Computed values

Ba2TiO4 [P21/c], Rh substituting for Ti, 1 in 4 by MACE-MPA-0 (machine-learned potential) → ΔE_sub 8.7 eV
Au4MgYZn2, thin (11-20)-oriented layer, approximately 9 Å thick, with Cd on the outermost Au sites by PBEsol → near-Fermi-level density of states (DOS, window half-width ≈ 0.2 eV) 0.389 states/eV per atom
Sr6NbO8 [I4/mmm], Cl substituting for O (6-fold site), 1 in 16 by r²SCAN → ΔE_sub 4.5 eV
Ta4CdRh11 [P4/mmm], middle pair by PBEsol (remark: doubtful) → defect pairing energy (negative when pairing is favourable) 0.039 eV